Computed values

LDA predicts that substitutional cobalt on the copper site in Ag2CuVTe4 (space group #111) (1 out of 4) has a calculated E_gap (HOMO-LUMO) of 0.000 eV.
r2SCAN predicts that a 2D sheet of HfTi2Te6 has a calculated E_gap (HOMO-LUMO) of 0.000 eV.
HISS+SOC predicts that substitutional vanadium on the niobium site in Ta5Nb2N7 (space group #187) (dopant: V, 25%) has a calculated E_gap (HOMO-LUMO) of 0.000 eV.
HSE06 predicts that Se substituting for As in K2SiAs2 (space group Ibam) (1 in 12) has a calculated E_gap (HOMO-LUMO) of 0.865 eV, a total magnetic moment per cell of 1 μ_B and a largest local magnetic moment (spin contribution) of 0.194 μ_B.